Q: What does r2SCAN meta-GGA give for Rh5IrB4 (space group C2/m)?
A: The ωp is 4.89 eV, the rms electron group velocity at EF is 4.70 ×10⁵ m/s, the product of electrical resistivity ρ and carrier mean free path λ is 10.2 ×10⁻¹⁶ Ω m², the minimum plasma energy ħω_p is 4.21 eV, the largest intraband plasma frequency is 5.77 eV and the ρλ along the most favorable axis is 7.37 ×10⁻¹⁶ Ω m².

Q: What does r2SCAN meta-GGA give for IrGaGe2 (space group Cmcm)?
A: The ωp is 3.21 eV, the rms electron group velocity at EF is 5.86 ×10⁵ m/s, the product of electrical resistivity ρ and carrier mean free path λ is 32.6 ×10⁻¹⁶ Ω m², the minimum plasma energy ħω_p is 1.78 eV, the largest intraband plasma frequency is 3.98 eV and the ρλ along the most favorable axis is 24.5 ×10⁻¹⁶ Ω m².

Task: estimate the r2SCAN meta-GGA result for YAl2Ge2 (space group P-3m1, #164).
Answer: ωp 4.85 eV, rms electron group velocity at EF 8.08 ×10⁵ m/s, product of electrical resistivity ρ and carrier mean free path λ 17.9 ×10⁻¹⁶ Ω m², minimum plasma energy ħω_p 1.88 eV, largest intraband plasma frequency 5.79 eV and ρλ along the most favorable axis 12.8 ×10⁻¹⁶ Ω m²

Task: estimate the r2SCAN meta-GGA result for Ti5WIn2 (space group I4/mmm, #139).
Answer: ωp 1.94 eV, rms electron group velocity at EF 2.21 ×10⁵ m/s, product of electrical resistivity ρ and carrier mean free path λ 32.4 ×10⁻¹⁶ Ω m², minimum plasma energy ħω_p 1.84 eV, largest intraband plasma frequency 2.13 eV and ρλ along the most favorable axis 23.8 ×10⁻¹⁶ Ω m²